Simulation summary

BN [F-43m], Si on B's site, charge 0, spin 1/2, about C3v symmetry, nucleus: N with 4 B at 1.57 Å, 2.99 Å from the atom with the most spin, mean of 3 alike | hybrid DFT (HSE06) (remark: this charge is never the stable one; the cell is far too small for this state) | ¹⁴N isotropic hyperfine coupling constant: 18.0 MHz | nitrogen-14 anisotropic hyperfine parameter (A∥ − a)/2: 0.03 MHz | ¹⁴N quadrupole coupling constant e²qQ/h: 0.23 MHz | η_Q: 0.19 | spin-up minus spin-down electron count in the atom's Voronoi cell: 0.005 electrons | s-projected spin magnetization within the atom's PAW sphere: 0.005 electrons
gas-phase dissociative ionization e⁻ + In(OH)(Me-amd)2 → In(Me-amd)2⁺ + OH + 2 e⁻, Me-amd: N,N'-dimethylacetamidinato | PBE0-D3(BJ)//ωB97X-D3(BJ) (remark: not checked against measurements) | thermodynamic threshold (T = 0 K): 8.59 eV